Computed values

Compound & Symmetry & Functional & Elastic constant C44 [GPa] & Poisson's ratio (Hill average) & Longitudinal speed of sound in a polycrystal [km/s] & Transverse speed of sound in a polycrystal [km/s] & Elastic Debye temperature [K] \\
\hline
InMnVF$_6$ & P312 & PET-OMat-S (machine-learned potential) & 12.09 & 0.312 & 3.693 & 1.929 & 246.7 \\
Sc$_2$Pt$_3$Sn & P$\bar{3}$m1 & SevenNet-l3i5 (machine-learned potential) & 9.56 & 0.437 & 3.669 & 1.228 & 158.1 \\